Computed values

RPBE + a Boltzmann size-effect model run on LiAg₂Ge [Fm3̄m], Fuchs–Sondheimer p = 0, no grain-boundary scattering, averaged over orientations (remark: not checked against measurements; its bulk resistivity comes from a calculation that missed its lab check) finished: square-wire resistivity at 295 K (5 nm wide) = 40.7 μΩ cm, square-wire resistivity at 295 K (10 nm wide) = 27.8 μΩ cm, square-wire resistivity at 295 K (20 nm wide) = 21.3 μΩ cm, square-wire resistivity at 295 K (50 nm wide) = 17.7 μΩ cm
r2SCAN + a Boltzmann size-effect model run on B2 ScRu [Pm-3m], (001) top surface, current in that plane and perpendicular to [100], single crystal with fully diffuse surfaces (remark: not checked against measurements; its bulk resistivity comes from a calculation that missed its lab check) finished: square-wire resistivity at 295 K (5 nm wide) = 14.5 μΩ cm, square-wire resistivity at 295 K (10 nm wide) = 10.6 μΩ cm, square-wire resistivity at 295 K (20 nm wide) = 8.58 μΩ cm
PBEsol + a Boltzmann size-effect model run on δ-AuSn [P63/mmc], averaged over orientations, single crystal with fully diffuse surfaces (remark: not checked against measurements; its bulk resistivity comes from a calculation that missed its lab check) finished: square-wire resistivity at 295 K (5 nm wide) = 32.5 μΩ cm, square-wire resistivity at 295 K (10 nm wide) = 21.4 μΩ cm, square-wire resistivity at 295 K (20 nm wide) = 15.9 μΩ cm, square-wire resistivity at 295 K (50 nm wide) = 12.7 μΩ cm
RPBE + a Boltzmann size-effect model run on B2 RhZn, Fuchs–Sondheimer p = 0, no grain-boundary scattering, averaged over orientations (remark: not checked against measurements; its bulk resistivity comes from a calculation that missed its lab check) finished: square-wire resistivity at 295 K (5 nm wide) = 20.4 μΩ cm, square-wire resistivity at 295 K (10 nm wide) = 13.0 μΩ cm, square-wire resistivity at 295 K (20 nm wide) = 9.25 μΩ cm, square-wire resistivity at 295 K (50 nm wide) = 6.98 μΩ cm
RPBE + a Boltzmann size-effect model run on hexagonal close-packed magnesium, Fuchs–Sondheimer p = 0, no grain-boundary scattering, averaged over orientations (remark: not checked against measurements) finished: square-wire resistivity at 295 K (5 nm wide) = 22.9 μΩ cm, square-wire resistivity at 295 K (10 nm wide) = 13.6 μΩ cm, square-wire resistivity at 295 K (20 nm wide) = 8.79 μΩ cm, square-wire resistivity at 295 K (50 nm wide) = 5.85 μΩ cm
r2SCAN + a Boltzmann size-effect model run on W₂CoB₂ [Immm], monocrystalline with (100) top facet, current flow in the plane of that facet and normal to [010], zero surface specularity (remark: not checked against measurements; its bulk resistivity comes from a calculation that missed its lab check) finished: square-wire resistivity at 295 K (5 nm wide) = 58.8 μΩ cm, square-wire resistivity at 295 K (10 nm wide) = 41.0 μΩ cm, square-wire resistivity at 295 K (20 nm wide) = 32.4 μΩ cm
RPBE + a Boltzmann size-effect model run on purple gold (AuAl₂), Fuchs–Sondheimer p = 0, no grain-boundary scattering, averaged over orientations (remark: not checked against measurements; its bulk resistivity comes from a calculation that missed its lab check) finished: square-wire resistivity at 295 K (5 nm wide) = 26.6 μΩ cm, square-wire resistivity at 295 K (10 nm wide) = 16.5 μΩ cm, square-wire resistivity at 295 K (20 nm wide) = 11.4 μΩ cm, square-wire resistivity at 295 K (50 nm wide) = 8.27 μΩ cm
r2SCAN + a Boltzmann size-effect model run on L12 lanthanum tristannide [Pm3̄m], Fuchs–Sondheimer p = 0, no grain-boundary scattering, averaged over orientations (remark: not checked against measurements; its bulk resistivity comes from a calculation that missed its lab check; the lattice has imaginary phonons at 295 K in one or more functionals) finished: square-wire resistivity at 295 K (5 nm wide) = 45.5 μΩ cm, square-wire resistivity at 295 K (10 nm wide) = 35.8 μΩ cm, square-wire resistivity at 295 K (20 nm wide) = 31.1 μΩ cm, square-wire resistivity at 295 K (50 nm wide) = 28.4 μΩ cm
r2SCAN + a Boltzmann size-effect model run on D022 VNi₃, monocrystalline with (001) top facet, current flow in the plane of that facet and normal to [100], zero surface specularity (remark: not checked against measurements; its bulk resistivity comes from a calculation that missed its lab check) finished: square-wire resistivity at 295 K (5 nm wide) = 33.6 μΩ cm, square-wire resistivity at 295 K (10 nm wide) = 24.2 μΩ cm, square-wire resistivity at 295 K (20 nm wide) = 19.0 μΩ cm
r2SCAN + a Boltzmann size-effect model run on AgAuZn2 [Fm-3m], (001) top surface, current along [110], single crystal with fully diffuse surfaces (remark: not checked against measurements; its bulk resistivity comes from a calculation that missed its lab check) finished: square-wire resistivity at 295 K (5 nm wide) = 24.6 μΩ cm, square-wire resistivity at 295 K (10 nm wide) = 15.3 μΩ cm, square-wire resistivity at 295 K (20 nm wide) = 10.7 μΩ cm
r2SCAN + a Boltzmann size-effect model run on 9R lithium [R3̄m], Fuchs–Sondheimer p = 0, no grain-boundary scattering, averaged over orientations (remark: not checked against measurements) finished: square-wire resistivity at 295 K (5 nm wide) = 28.5 μΩ cm, square-wire resistivity at 295 K (10 nm wide) = 18.7 μΩ cm, square-wire resistivity at 295 K (20 nm wide) = 13.7 μΩ cm, square-wire resistivity at 295 K (50 nm wide) = 10.8 μΩ cm
PBEsol + a Boltzmann size-effect model run on NiAs-type CuSn, Fuchs–Sondheimer p = 0, no grain-boundary scattering, averaged over orientations (remark: not checked against measurements; its bulk resistivity comes from a calculation that missed its lab check) finished: square-wire resistivity at 295 K (5 nm wide) = 23.2 μΩ cm, square-wire resistivity at 295 K (10 nm wide) = 14.3 μΩ cm, square-wire resistivity at 295 K (20 nm wide) = 9.73 μΩ cm, square-wire resistivity at 295 K (50 nm wide) = 7.02 μΩ cm
RPBE + a Boltzmann size-effect model run on Heusler LiAg₂In, Fuchs–Sondheimer p = 0, no grain-boundary scattering, averaged over orientations (remark: not checked against measurements; its bulk resistivity comes from a calculation that missed its lab check) finished: square-wire resistivity at 295 K (5 nm wide) = 28.4 μΩ cm, square-wire resistivity at 295 K (10 nm wide) = 18.6 μΩ cm, square-wire resistivity at 295 K (20 nm wide) = 13.6 μΩ cm, square-wire resistivity at 295 K (50 nm wide) = 10.7 μΩ cm
r2SCAN + a Boltzmann size-effect model run on Al₄Ca [I4/mmm], monocrystalline with (111) top facet, current flow along [11̄0], zero surface specularity (remark: not checked against measurements; its bulk resistivity comes from a calculation that missed its lab check) finished: square-wire resistivity at 295 K (5 nm wide) = 45.4 μΩ cm, square-wire resistivity at 295 K (10 nm wide) = 31.4 μΩ cm, square-wire resistivity at 295 K (20 nm wide) = 24.4 μΩ cm
r2SCAN + a Boltzmann size-effect model run on breithauptite (NiSb) [P63/mmc], (10-11) top surface, current in that plane and perpendicular to [-12-10], single crystal with fully diffuse surfaces (remark: not checked against measurements; its bulk resistivity comes from a calculation that missed its lab check) finished: square-wire resistivity at 295 K (5 nm wide) = 30.6 μΩ cm, square-wire resistivity at 295 K (10 nm wide) = 19.5 μΩ cm, square-wire resistivity at 295 K (20 nm wide) = 13.9 μΩ cm
r2SCAN + a Boltzmann size-effect model run on ScNi [Pm3̄m], monocrystalline with (110) top facet, current flow along [001], zero surface specularity (remark: not checked against measurements; its bulk resistivity comes from a calculation that missed its lab check) finished: square-wire resistivity at 295 K (5 nm wide) = 16.3 μΩ cm, square-wire resistivity at 295 K (10 nm wide) = 12.5 μΩ cm, square-wire resistivity at 295 K (20 nm wide) = 10.4 μΩ cm
r2SCAN + a Boltzmann size-effect model run on Mo₂CoB₂ [Immm], Fuchs–Sondheimer p = 0, no grain-boundary scattering, averaged over orientations (remark: not checked against measurements; its bulk resistivity comes from a calculation that missed its lab check) finished: square-wire resistivity at 295 K (5 nm wide) = 42.5 μΩ cm, square-wire resistivity at 295 K (10 nm wide) = 31.4 μΩ cm, square-wire resistivity at 295 K (20 nm wide) = 26.0 μΩ cm, square-wire resistivity at 295 K (50 nm wide) = 22.9 μΩ cm
PBEsol + a Boltzmann size-effect model run on ZrNi₂Si₂ [I4/mmm], Fuchs–Sondheimer p = 0, no grain-boundary scattering, averaged over orientations (remark: not checked against measurements; its bulk resistivity comes from a calculation that missed its lab check) finished: square-wire resistivity at 295 K (5 nm wide) = 33.1 μΩ cm, square-wire resistivity at 295 K (10 nm wide) = 22.9 μΩ cm, square-wire resistivity at 295 K (20 nm wide) = 17.8 μΩ cm, square-wire resistivity at 295 K (50 nm wide) = 14.8 μΩ cm
r2SCAN + a Boltzmann size-effect model run on L1₁-ordered PtCu, monocrystalline with (112̄0) top facet, current flow along [11̄01̄], zero surface specularity (remark: not checked against measurements; its bulk resistivity comes from a calculation that missed its lab check) finished: square-wire resistivity at 295 K (5 nm wide) = 35.6 μΩ cm, square-wire resistivity at 295 K (10 nm wide) = 20.0 μΩ cm, square-wire resistivity at 295 K (20 nm wide) = 12.1 μΩ cm
r2SCAN + a Boltzmann size-effect model run on Cu3Au-type TaIr₃, monocrystalline with (111) top facet, current flow in the plane of that facet and normal to [101̄], zero surface specularity (remark: not checked against measurements; its bulk resistivity comes from a calculation that missed its lab check) finished: square-wire resistivity at 295 K (5 nm wide) = 34.0 μΩ cm, square-wire resistivity at 295 K (10 nm wide) = 21.2 μΩ cm, square-wire resistivity at 295 K (20 nm wide) = 14.6 μΩ cm
r2SCAN + a Boltzmann size-effect model run on cubic Laves phase Al2La [Fd-3m], (001) top surface, current in that plane and perpendicular to [110], single crystal with fully diffuse surfaces (remark: not checked against measurements; its bulk resistivity comes from a calculation that missed its lab check) finished: square-wire resistivity at 295 K (5 nm wide) = 83.9 μΩ cm, square-wire resistivity at 295 K (10 nm wide) = 67.1 μΩ cm, square-wire resistivity at 295 K (20 nm wide) = 58.9 μΩ cm
r2SCAN + a Boltzmann size-effect model run on Li₂RhGa [F4̄3m], monocrystalline with (110) top facet, current flow along [11̄0], zero surface specularity (remark: not checked against measurements; its bulk resistivity comes from a calculation that missed its lab check) finished: square-wire resistivity at 295 K (5 nm wide) = 25.4 μΩ cm, square-wire resistivity at 295 K (10 nm wide) = 16.7 μΩ cm, square-wire resistivity at 295 K (20 nm wide) = 12.3 μΩ cm
r2SCAN + a Boltzmann size-effect model run on niobium monosulfide (NbS) [P6̄m2], monocrystalline with (0001) top facet, current flow along [112̄0], zero surface specularity (remark: not checked against measurements; its bulk resistivity comes from a calculation that missed its lab check) finished: square-wire resistivity at 295 K (5 nm wide) = 43.3 μΩ cm, square-wire resistivity at 295 K (10 nm wide) = 32.8 μΩ cm, square-wire resistivity at 295 K (20 nm wide) = 27.7 μΩ cm
r2SCAN + a Boltzmann size-effect model run on C49 titanium disilicide [Cmcm], monocrystalline with (011) top facet, current flow in the plane of that facet and normal to [100], zero surface specularity (remark: not checked against measurements; its bulk resistivity comes from a calculation that missed its lab check) finished: square-wire resistivity at 295 K (5 nm wide) = 130 μΩ cm, square-wire resistivity at 295 K (10 nm wide) = 82.7 μΩ cm, square-wire resistivity at 295 K (20 nm wide) = 58.5 μΩ cm